Calculated properties

formula & space group & case & theory & remark & result \\
\hline
ordered Ga$_{0.375}$Al$_{0.625}$P$_{0.125}$As$_{0.875}$ & Pm, monoclinic & +1.6% uniaxial strain parallel to [001] & DFT-PBEsol & - & average volume per atom 22.7 Å³ per atom \\
C14H18Br2At2N2 & P-1 & +1.5% uniaxial strain along [100] & DFT-r2SCAN & doubtful & hole eff. mass (directional harmonic avg.) 3.650 mₑ \\
tetragonal β-bismuth sesquioxide & - & uniaxial strain ∥ [110]: +1%, transverse dimensions constant & MACE-MPA-0+D3(BJ) (machine-learned potential) & - & total energy per atom referenced to zero strain 0.348 meV per atom; longitudinal stress in uniaxial tension (+) or compression (−) 0.629 GPa \\
RuZrNbN$_{2}$ (ruthenium zirconium niobium nitride) & R3m, rhombohedral & -3% uniaxial strain parallel to [0001] & optB86b-vdW & - & near-Fermi-level density of states (DOS, window half-width ≈ 0.2 eV) 0.636 states/eV per atom \\
NbFe$_{2}$Si (niobium iron silicide) & Fm-3m, cubic & - & DFT-r2SCAN & - & crystallographic density D$_{x}$ 7.896 g cm⁻³; average nearest-neighbor distance ⟨d$_{NN}$⟩ 2.514 Å; unit cell dimension a 5.806 Å; avg. NN distance at the Fe site (8 neighbors) 2.514 Å \\
Hf$_{2}$Zr$_{2}$O (hafnium zirconium oxide) & P4/mmm, tetragonal & - & DFT-HSE06 & - & calculated energy band gap 0.00 eV \\
Tl$_{2}$GeI$_{4}$ & I4/mmm, tetragonal & - & HLE17 & - & hole eff. mass (directional harmonic avg.) 0.153 mₑ \\
TiMoGe2Si2 & F222 & - & PET-OMat-S (machine-learned potential) & - & Hill-averaged shear modulus G$_{H}$ 112.1 GPa; Hill Young's modulus E$_{H}$ 272.3 GPa; ν$_{VRH}$ 0.215; longitudinal wave speed c$_{L}$ in a polycrystal 6.891 km s⁻¹; transverse elastic wave velocity in the polycrystal 4.152 km s⁻¹; elastic Debye temperature θ$_{D}$ 558.0 K \\
intermetallic Zr$_{4}$V$_{5}$ & I4/mmm, tetragonal & - & r2SCAN+D3(BJ) & - & net magnetic moment μ 0.99 μB/atom \\
ScTi$_{2}$As (scandium titanium arsenide) & Cmcm, orthorhombic & with the lattice vectors of ScZr$_{2}$As & r2SCAN+SOC & - & calculated energy band gap 0.00 eV \\
B2 iron rhodium & Pm-3m, cubic & - & DFT-HSE06 & - & calculated energy band gap 0.00 eV \\
Sn5C3Si2 & Imm2 & - & PET-MAD-S 1.6 (machine-learned potential) & - & average volume per atom 20.5 Å³ per atom \\